First-principles data

We ran transition-state theory on r²SCAN+rVV10 on the reaction O-Mn(iPr-amd)* + H2O → O-Mn(OH)* + HiPr-amd (co-reactant's ligand exchange; following O-H* + Mn(iPr-amd)2 → O-Mn(iPr-amd)* + HiPr-amd; the grafted Mn is bonded to one O and one OH of the surface; iPr-amd = N,N'-diisopropylacetamidinato) on silanol-terminated SiO2(101) in the α-cristobalite structure, α_OH = 4.9 OH/nm² (single silanols only) (1.63 nm² cell) (remark: this method missed its lab check on barriers; a higher saddle may lie on the way; a lower path may exist; the products lie above the transition state; the saddle may be that of another motion) and found that its lg(k/s⁻¹), adsorbed state → TS, at 300 °C is 8.9 and its lg(k/s⁻¹), adsorbed state → TS, at 400 °C is 9.8.